- BaPbSe3 in C2/m: HSEsol calculated electronic band gap 0.83 eV
- Lu2AsTe in R-3m: optB88-vdW calculated electronic band gap 0.00 eV